Computed values

Within r2SCAN molecular dynamics, the recoil ejection of HfBr from the surface of Br-exchanged hydroxylated monoclinic HfO₂(1̄11) slab with 2.3 terminal and 2.3 bridging OH nm⁻² and 3.1 Br nm⁻² in place of OH (kick along the outward surface normal applied to HfBr as a unit, bridging ligands included, 5 Hf-O, 1 Hf-Br and 1 Br-Hf surface bonds, Hf 2.05 Å beneath the topmost atom, 1.31 nm² supercell, T = 0 K) (remark: not checked against measurements; may be off, as the trajectory didn't conserve energy well; it passes close to another atom; a weaker kick sends it skimming sideways, and might free it in the end; the threshold for a recoil of one of its atoms alone could be quite different) is found to have a threshold recoil energy (at which the Hf leaves as HfBr2O) of 22.8 eV. Within r2SCAN molecular dynamics, the recoil ejection of Cl from the surface of initially bare Ge(100), with buckled dimers (p(2×2)), then modified (added Cl: 12.5 per nm²) (kick along the outward normal to the Cl atom, which has 1 Cl-Ge bond to the surface and is outermost, 1.28 nm² cell at 0 K) (remark: this method missed its lab check on differences between elements' cohesive energies) is found to have a threshold recoil energy of 4.55 eV and a ratio of the threshold recoil energy to the frozen-atom removal energy of 1.28. The recoil ejection of O from the surface of fluorinated bixbyite In₂O₃(111) with 3.4 bridging F per nm² (T = 0 K, cell area A = 1.78 nm², outward recoil ⊥ surface, O bound to 3 substrate In atoms, height −0.63 Å relative to the topmost atom) was studied in r2SCAN molecular dynamics (remark: not checked against measurements), where its threshold recoil energy equals 6.78 eV and its ratio of the threshold recoil energy to the frozen-atom removal energy equals 1.08. The recoil ejection of Cl from the surface of Mo(110), with half a layer of O in threefold hollows (2×1), then modified (added Cl: 7.2 per nm²) (outermost Cl atom with 3 Cl-Mo bonds to the surface, recoil along the outward surface normal, 1.12 nm² cell, 0 K) was studied in r2SCAN molecular dynamics (remark: this method missed its lab check on differences between elements' cohesive energies; the fragment may still share charge with the slab where its flight was stopped), where its threshold recoil energy equals 3.23 eV and its ratio of the threshold recoil energy to the frozen-atom removal energy equals 1.06.